RPBE run on Al_Si substitutional defect at the coincidence-site interface of tetragonal-phase WSi₂(110) and Ta-terminated WC-structured TaN(0001), areal solute density 1/0.71 nm⁻², commensurate 4:9 surface cells, θ = 0.2°, ε(TaN) = 3.1%, 2.3% (remark: not checked against measurements; an idealized interface, with no sites tried inside the TaN) finished: E_seg at the most stable segregation site, relative to a substitutional site in bulk WSi₂ (negative if bound) = -0.16 eV
HSE06 ΔSCF on r2SCAN+rVV10 geometries run on hydroxylated α-Al₂O₃(0001) surface with 15.3 bridging OH groups per nm², F atom (bonded to Ta; accepting an H bond from O; one of 5 alike) of intact adsorbed TaF5, θ = 0.73 nm⁻² (remark: not checked against measurements; a bond of the surface opens) finished: F 1s core-level shift vs. the mean of the 5 F atoms bonded to Ta in gas-phase TaF₅ = -2.93 eV
LAK on r2SCAN geometries run on a-In–Ga–Zn–O with cation ratio In:Ga:Zn = 1:4:1, Ga atom (bonded to 4 O; 3.43 Å from the defect) at interstitial H (charge -1; as a hydroxyl; nearest metals Ga at 2.3 Å, Zn at 2.6 Å, Ga at 2.6 Å, In at 2.8 Å and Zn at 2.9 Å) (remark: such values missed their lab check; a learned potential made the glass; metals trap two of the electrons, and in HSE06 such forms are almost never as stable as charge +1; includes a lasting rearrangement of the glass) finished: gallium-71 quadrupolar coupling C_Q = -13.0 MHz
TASK run on W replacing Ga, plus added H, near the interface of an amorphous Al₂O₃ layer on amorphous InGa₃Zn₂O₈, d_int = 6.4 Å (in a-InGa₃Zn₂O₈, from interface #1) (remark: one site in one model; shallow levels aren't counted; includes a wider rearrangement of the stack) finished: stable defect charge at E_F − E_V = 0, with E_V that of a-InGa₃Zn₂O₈ = 4 e, stable defect charge for the Fermi level at the bottom of the conduction band of amorphous InGa₃Zn₂O₈ = 3 e
r2SCAN run on GaSb (F4̄3m, #216), fully relaxed (111)[11̄0] shear deformation finished: stored elastic energy under 1.4% shear deformation = 0.5 meV/atom, stored elastic energy under 3.5% shear deformation = 3.2 meV/atom, stored elastic energy under 7% shear deformation = 12.6 meV/atom, stored elastic energy under 10.5% shear deformation = 27.8 meV/atom, stored elastic energy under 14% shear deformation = 48.3 meV/atom, stored elastic energy under 17.5% shear deformation = 73.3 meV/atom
HSE06 run on Ge, indium-nitrogen pair (In(Ge)–N(Ge)), at the measured lattice, charge -1, spin 1/2, about C3v symmetry, nucleus: Ge with 4 Ge at 2.45 to 2.46 Å, 8.27 Å from the atom with the most spin, mean of 6 alike (remark: the cell is far too small for this state; sensitive to the k-mesh) finished: Voronoi atomic spin population ρ = 0.009 electrons, s-orbital spin population in the atom's PAW sphere = 0.004 electrons, net p-electron spin within the atom's projector augmented-wave sphere = 0.002 electrons
rev-vdW-DF2 run on splitting of surface-bound MoF₆ into surface-bound MoF₅ and one fluorine adatom on the molybdenum/silicon-terminated (110) face of tetragonal MoSi₂ (remark: this method puts whole depositions too far uphill) finished: reaction energy for separately adsorbed reactants and products = -1.81 eV
r2SCAN+rVV10 run on free-standing (110) slab of tetragonal (P42/nmc) HfO₂ with 8 cation layers, indexed to lattice parameters 3.6, 3.6 and 5.2 Å, clean slab with relaxed in-plane lattice vectors, areas of the bulk-truncated slab (remark: not checked against measurements; the k-mesh can miss a band edge) finished: ionization energy of the surface with the higher vacuum level = 7.74 eV, ionization potential (IP) at the face with the lower vacuum level = 7.66 eV, electron affinity of the surface with the higher vacuum level = 3.58 eV, E_vac − E_CBM on the side where the vacuum level is lower = 3.50 eV
transition-state theory with Eckart tunneling on ωB97M-V//ωB97X-D3(BJ) run on gas-phase oxidative addition WCp2 + H2S → WHCp2(SH) (remark: this method missed its lab check on rates; part of the path wasn't followed, so the barrier may be higher; needs a change of spin, so may be far slower; may be far slower at low pressure; a path in another spin may be far faster; strong spin-orbit coupling is left out) finished: log10 of the reactive fraction of collisions (spin-triplet route, 100 °C, infinite-pressure limit) = -9.3, log10 of the reactive fraction of collisions (spin-triplet route, 200 °C, infinite-pressure limit) = -8.1, log10 of the reactive fraction of collisions (spin-triplet route, 300 °C, infinite-pressure limit) = -7.3, log10 of the reactive fraction of collisions (spin-triplet route, 400 °C, infinite-pressure limit) = -6.8
rev-vdW-DF2 run on reaction Ru(CH2CHCHCH2)(PhEt)* → Ru(CH2CHCHCH)(PhEt)* + H* on Ru(0001) precovered with 3.8 NH per nm², 1.59 nm² cell, PhEt: ethylbenzene (remark: this method missed its lab check on clean surfaces' barriers; a bond is so stretched that an adsorbate may be little more than its pieces) finished: activation energy from the adsorbed reactant = 0.56 eV
r2SCAN ΔSCF on r2SCAN+rVV10 geometries run on bare Cu(111), C atom (bonded to 2 H, C and P) of intact adsorbed BuPO3H2, coverage 0.67 per nm² (remark: not checked against measurements) finished: core-level C 1s binding-energy shift (relative to C bonded to 2 H, C and P in gaseous BuPO3H2, after adding the adsorbate-free surface's work function) = -0.88 eV, initial-state part of the C 1s shift (relative to C bonded to 2 H, C and P in gaseous BuPO3H2, after adding the adsorbate-free surface's work function) = 0.94 eV, final-state (screening) part of the C 1s shift (relative to C bonded to 2 H, C and P in gaseous BuPO3H2, after adding the adsorbate-free surface's work function) = -1.82 eV
HSE06 run on diamond cubic Si (Fd-3m), Au on Si's site next to Sn on Si's site, charge 0, spin 1/2, about Cs symmetry, nucleus: Si with 4 Si at 2.35 to 2.37 Å, 2.36 Å from the atom with the most spin, mean of 2 alike (remark: the isotropic part lacks core polarization) finished: ²⁹Si HFC A_xx (principal value of smallest magnitude) = -8.87 MHz, ²⁹Si hyperfine parameter A_2 (principal values ordered by magnitude) = -9.99 MHz, ²⁹Si HF tensor principal value A_ii (largest in magnitude) = -21.4 MHz
r2SCAN run on luzonite Ga3AlAs4 (P-43m), Si on Al's site, an ordered alloy finished: Q_Bader(Si), q = +1 = 1.19 e
r2SCAN+rVV10 run on Ca/Hf co-doped BaTiO₃ perovskite (2 Ca replacing Ba and 2 Hf replacing Ti per 8 f.u.), one special quasirandom structure, stress-free (remark: not checked against measurements) finished: ΔE vs. 0.75 BaTiO₃ (perovskite) + 0.25 CaHfO₃ (perovskite) = 114.9 meV per formula unit
DLPNO-CCSD(T)/CBS//B3LYP-D4 plus ωB97M-V/SMD solvation run on Si(OH)₂F–OSiH₃ + H2O (aqueous Si–O cleavage, SiO₂ cluster model), no extra explicit H2O, [etchant] = 1 M, associative mechanism (remark: this method missed its lab check) finished: ΔG of the reactant complex vs. separated reactants (25 °C) = 6.8 kJ mol⁻¹, ΔG‡(TS1) vs. separated reactants (Si–O formation, 25 °C) = 44.7 kJ mol⁻¹, Gibbs energy of the addition intermediate at 25 °C measured from the isolated reactants = 43.5 kJ mol⁻¹, ΔG_TS2 (Si-O breaking + H transfer, T = 25 °C, relative to the free reactants) = 135.9 kJ mol⁻¹, relative free energy of the product complex (PC) at 25 °C, with the sum of the isolated reactants set to zero = 28.4 kJ mol⁻¹
rev-vdW-DF2 run on SiH₂I₂ adsorbate on the silicon-terminated (111) face of NiSi₂ already covered by 15.6 additional silicon atoms per square nanometer, slab area 1.15 × 10⁻¹⁴ cm² per cell finished: sum of net atomic Bader charges over the adsorbate = 0.00 e, adsorbate-induced work function change = -0.30 eV, harmonic ν_max of the adsorbate = 2186 cm⁻¹